r²SCAN run on a-In–Ga–Zn–O with cation ratio In:Ga:Zn = 1:1:4, O atom (bonded to 1 Ga and 3 Zn; 3.41 Å from the defect) at an O vacancy holding two H (charge +2; as one H on metal and a hydroxyl; the missing O was bonded to 1 Ga and 2 Zn; nearest metals Ga at 1.8 Å, Zn at 1.9 Å, Zn at 2.9 Å, Ga at 3.3 Å and Zn at 3.4 Å) (remark: such values missed their lab check; a learned potential made the glass) finished: ¹⁷O C_Q = 3.52 MHz, quadrupolar asymmetry = 0.87
LAK on r²SCAN geometries run on amorphous InGaZnO4 of low density (5.53 g/cm³), O atom (bonded to 2 In and 2 Ga; 3.86 Å from the defect) at an O vacancy (charge 0; the missing O was bonded to 2 In, 1 Ga and 1 Zn; nearest metals Ga at 1.4 Å, Zn at 1.6 Å, In at 2.5 Å, In at 2.9 Å and Ga at 3.1 Å) (remark: such values missed their lab check; a learned potential made the glass) finished: ¹⁷O C_Q = -2.50 MHz
HSE06 on r²SCAN geometries run on a-In–Ga–Zn–O with cation ratio In:Ga:Zn = 4:2:3, O atom (bonded to 4 In; 3.86 Å from the defect) at an O vacancy (charge +2; the missing O was bonded to 1 In, 2 Ga and 1 Zn; nearest metals In at 2.2 Å, Ga at 2.2 Å, Ga at 2.4 Å, Zn at 3.1 Å and Ga at 3.2 Å) (remark: such values missed their lab check; a learned potential made the glass; the structure isn't a minimum in HSE06) finished: ¹⁷O C_Q = 2.13 MHz
LAK on r²SCAN geometries run on a-In–Ga–Zn–O with cation ratio In:Ga:Zn = 2:1:1, O atom (bonded to 1 In, 1 Ga and 1 Zn; 3.75 Å from the defect) at an O vacancy (charge +2; the missing O was bonded to 2 In, 1 Ga and 1 Zn; nearest metals In at 2.1 Å, Zn at 2.4 Å, Ga at 2.4 Å, In at 2.7 Å and In at 3.5 Å) (remark: such values missed their lab check; a learned potential made the glass; the structure isn't a minimum in HSE06) finished: ¹⁷O C_Q = 4.55 MHz
r²SCAN run on a-In–Ga–Zn–O with cation ratio In:Ga:Zn = 3:2:1, O atom (bonded to 1 In, 1 Ga and 1 Zn; 2.74 Å from the defect) at an O vacancy (charge 0; the missing O was bonded to 2 In and 1 Zn; nearest metals In at 1.6 Å, In at 2.3 Å, Ga at 2.8 Å, Zn at 2.9 Å and Ga at 3.4 Å) (remark: such values missed their lab check; a learned potential made the glass) finished: ¹⁷O C_Q = 4.24 MHz, quadrupolar asymmetry = 0.46
HSE06 on r²SCAN geometries run on amorphous gallium zinc oxide with an atomic Ga:Zn ratio of 2:1, O atom (bonded to 3 Ga; 2.59 Å from the defect) at an O vacancy (charge 0; the missing O was bonded to 1 Ga and 2 Zn; nearest metals Zn at 1.3 Å, Ga at 1.8 Å, Zn at 2.8 Å, Ga at 3.0 Å and Zn at 3.1 Å) (remark: such values missed their lab check; a learned potential made the glass; includes a lasting rearrangement of the glass) finished: ¹⁷O C_Q = 5.19 MHz
HSE06 on r²SCAN geometries run on amorphous gallium zinc oxide with an atomic Ga:Zn ratio of 1:2, O atom (bonded to 3 Zn; to 4 Zn without the defect; 2.11 Å from the defect) at interstitial H (charge -1; as H on metal; nearest metals Ga at 1.5 Å, Zn at 2.2 Å, Zn at 2.3 Å, Zn at 2.9 Å and Zn at 3.4 Å) (remark: such values missed their lab check; a learned potential made the glass; usually not the lowest form at this charge) finished: ¹⁷O C_Q = 4.28 MHz
HSE06 on r²SCAN geometries run on amorphous In-Zn oxide (In:Zn = 1:3), O atom (bonded to 4 Zn; 2.98 Å from the defect) at interstitial H (charge +1; as a hydroxyl; nearest metals Zn at 2.3 Å, In at 2.5 Å, Zn at 2.7 Å, Zn at 2.7 Å and Zn at 2.8 Å) (remark: such values missed their lab check; a learned potential made the glass; includes a lasting rearrangement of the glass) finished: ¹⁷O C_Q = -1.91 MHz